Calculated properties

Within PBEsol+DMFT, NiAs-type TiS (at 3 GPa) is found to have a largest persistent d-electron local moment in the paramagnet of 0.190 Bohr magnetons, a maximum equal-time d-shell moment of 1.617 Bohr magnetons and a QP mass enhancement of 1.263.

ordered K2CuAs0.5Sb0.5 (Amm2) (-1% uniaxial strain along [100]) was studied in DFT (LDA), where its harmonic average of the effective mass of holes over crystal directions equals 1.376 m₀.

Cu4Si (I4/m) (-0.5% uniaxial strain along [110]) was studied in DFT-r2SCAN, where its unit-cell edge length c equals 3.675 Å, its density ρ equals 8.113 g/cm3, its mean distance to the closest neighbouring atom equals 2.464 Å, its smallest first-neighbour distance of copper equals 2.462 Å and its maximum distance from Cu to its first-shell neighbors equals 2.573 Å. Experiment gives unstrained Cu4Si (phase not stated) a density of 7.53 g/cm³.

Within GW (G₀W₀@r2SCAN), Pb2CdSnS4 (R-3m) is found to have a computed lowest direct bandgap of 0.772 eV.

sinoite (Si2N2O) (+3.6% shear strain between [100] and [001]) was studied in M08-HX, where its computed lowest direct bandgap equals 8.255 eV.

Within DFT (LDA), AuBiO2 (P63/mmc) (remark: doubtful: the gap is so narrow that the bands may be inverted) is found to have an electron effective mass of 0.43 m₀.

Within DFT-r2SCAN, Zr4B2SbS (P-6m2) is found to have a density ρ of 6.302 g/cm3, a mean distance to the closest neighbouring atom of 2.525 Å, a lattice constant a of 3.527 Å, a unit-cell edge length c of 13.21 Å and a mean distance between the boron site and the 6 closest atoms of 2.413 Å.

SrPtCu4 (P-6m2) was studied in DFT-PBEsol, where its electronic density of states near the Fermi level (within about 0.2 eV) equals 0.279 states/eV per atom.

Within DFT-HSE06, PtN2 (Pa-3) (-0.8% biaxial strain in the (001) plane) is found to have a density ρ of 13.73 g/cm3, a mean distance to the closest neighbouring atom of 1.625 Å, a smallest first-neighbour distance of platinum of 2.050 Å, a maximum distance from Pt to its first-shell neighbors of 2.065 Å and a lattice strain Δd/d_0 of the (001) planes of 0.200 %.

Ir21B6Sn2 (Fm-3m) was studied in DFT-r2SCAN, where its V/N equals 13.1 Å³ per atom.

In2BiSb (P21/m) (-0.75% biaxial strain in the (100) plane) was studied in DFT-r2SCAN (remark: doubtful: it relaxed to a cell whose proportions differ from the given one's by over 8%), where its computed band gap equals 0.00 eV.

Within MGGAC, SrHfSb2O8 (P-3m1) is found to have an electron effective mass of 0.44 m₀.

Within DFT-r2SCAN, MgZnPt6 (Fm-3m) (-0.8% biaxial strain in the (111) plane) is found to have a V/N of 14.8 Å³ per atom.

Sc2In3YN6 (P3m1) was studied in SevenNet-l3i5 (machine-learned potential), where its V/N equals 12.8 Å³ per atom.

Within PET-OMat-S (machine-learned potential), La2Ru2GaSi (P4mm) is found to have a shear modulus (VRH average) of 28.97 GPa, a Young's modulus E in the Hill approximation of 74.23 GPa, a stiffness matrix element C11 of 140.9 GPa, a stiffness matrix element C12 of 57.06 GPa, a stiffness matrix element C13 of 29.29 GPa and a stiffness matrix element C33 of 57.91 GPa.

Be2ZnSe3 (Cc) was studied in DFT-r2SCAN, where its formation energy equals -0.90 eV per atom.

Within DFT (LDA), C4H8N3O4As (P1) (on the lattice of C4H8N3O4P) is found to have a computed lowest direct bandgap of 3.426 eV.

ZrS5 (Cmcm) was studied in r2SCAN+D3(BJ) (remark: doubtful), where its reflectivity at 589 nm equals 31.66 % and its extinction coefficient k at 589 nm equals 1.337.

IrPtNi2Al4 (R-3m) was studied in PET-OMat-S (machine-learned potential), where its bulk modulus B equals 178 GPa.

CuSbTe2 (Cmmm) was studied in DFT-HSE06, where its electronic density of states near the Fermi level (within about 0.2 eV) equals 0.268 states/eV per atom.

Within DFT-PBEsol, LuBiH2O2S2 (Pm) (on the lattice of YLuH2O2S2) (remark: doubtful) is found to have a harmonic average of the effective mass of holes over crystal directions of 0.265 m₀.

Co3Pt2Cu (C2/m) was studied in DFT-r2SCAN, where its electronic density of states near the Fermi level (within about 0.2 eV) equals 0.647 states/eV per atom, its near-E_F spin polarization equals -56.09 % and its maximum local spin moment equals 2.033 Bohr magnetons.

VO2 (Pa-3) was studied in r2SCAN+SOC, where its net magnetic moment μ equals 0.33 μB/atom.

Within DFT-HSE06, Pt4NiAl2Ge3 (Amm2) is found to have an electronic density of states near the Fermi level (within about 0.2 eV) of 0.280 states/eV per atom.